We ran rev-vdW-DF2 on N<sub>3</sub>Cl [#36] (at 4 GPa) and found that its volume per atom is 14 Å^3/atom.
We ran PBEsol on Hg<sub>2</sub>Zn<sub>3</sub>MgTe<sub>6</sub> [#5] (+0.8% biaxial strain in the (001) plane) and found that its volume per atom is 31 Å^3/atom.